r2SCAN+rVV10//rev-vdW-DF2 gives the surface dissociation step CH2NCH2* + * → CH2NCH* + H* on Al/Co-terminated CoAl(110) (remark: the same calculation in rev-vdW-DF2 missed its lab check; the slab's lower magnetic state isn't used) an E_a from the adsorbed reactant of 0.43 eV.
RPBE//rev-vdW-DF2 predicts that the elementary step MoO2Br2* + * → MoOBr2* + O* on Mo(110) (remark: it probably has a faster way to split; further bonds break past the saddle) has an E_a from the adsorbed reactant of 0.33 eV and a transition-state level on the energy profile, with the gas-phase reactant as zero of -2.97 eV.
optB88-vdW//rev-vdW-DF2 predicts that PO* dissociation to O* and P* on the Ir(211) surface (remark: the same calculation in rev-vdW-DF2 missed its lab check) has an E_a from the adsorbed reactant of 0.73 eV.
optB88-vdW//rev-vdW-DF2 predicts that Ni(C2H4)Cl* → NiCl* + C2H4* on Al/Ni-terminated NiAl(110) (remark: the same calculation in rev-vdW-DF2 missed its lab check; only an estimate, as no saddle converged) has an E_a from the adsorbed reactant of 0.88 eV.
optB88-vdW//rev-vdW-DF2 gives the reaction CHCHCH* → CHCHC* + H* on Ni-terminated δ-Ni2Si(100) (axes b < a < c) (remark: the same calculation in rev-vdW-DF2 missed its lab check) an E_a from the adsorbed reactant of 0.76 eV.
rev-vdW-DF2 predicts that *SiH3Br → *SiH3 + *Br on Mo3Si(110) (Si-terminated) (remark: this method missed its lab check; it probably has a faster way to split) has an E_a from the adsorbed reactant of 0.13 eV and a transition-state level on the energy profile, with the gas-phase reactant as zero of -1.51 eV.
r2SCAN+rVV10//rev-vdW-DF2 predicts that the reaction TaI* → Ta* + I* on Si-terminated TaSi2(10-12) (remark: the same calculation in rev-vdW-DF2 missed its lab check; the surface itself rearranges) has an E_a from the adsorbed reactant of 1.58 eV.
rev-vdW-DF2 predicts that *CH3CHC → *CH2CHC + *H on Al3Ta(110) (Al-terminated) (remark: this method missed its lab check) has an E_a from the adsorbed reactant of 1.36 eV.